Simulation summary

1. Pb2HgCrO6 (P-1), (010) surface plane, terminated by O over O and CrO: r2SCAN+rVV10 surface relaxation Δz of the outer O atoms (relative to the slab center, outward positive) -0.16 Å
2. BaSi4O9 (P-6c2), oxygen vacancy (V_O), 12l site at (0.11, 0.44, 0.11): r2SCAN with HSE06 band edges (remark: further charges may be stable) (+/2+) double donor level above the valence band 2.03 eV, (+/2+) double donor level below the conduction band 4.16 eV, (0/+) donor level above the valence band 3.00 eV, donor ionization energy (0/+) 3.19 eV
3. C49 zirconium disilicide, dilute Hf solute: DFT-r2SCAN (remark: it replaces Zr; with a chemical potential of -1.97 eV for the replaced atom) solution energy relative to the elemental solute -1.68 eV
4. Er(OH)3 (P63/m), (11-20) surface, ending in 2 H over O and O: DFT-r2SCAN (remark: 4f levels left out) unoccupied surface-state position below the conduction band edge 0.14 eV, azimuthally averaged tensile surface stress 0.8 N/m